- a-InGaZnO4, Ga atom (bonded to 4 O; 2.74 Å from the defect) at interstitial H (charge +1; as a hydroxyl; nearest metals Ga at 2.5 Å, Zn at 2.5 Å, Zn at 2.7 Å, Ga at 2.7 Å and Ga at 2.8 Å): LAK on r2SCAN geometries (remark: such values missed their lab check; a learned potential made the glass; includes a lasting rearrangement of the glass) ⁷¹Ga QCC (C_Q) -16.4 MHz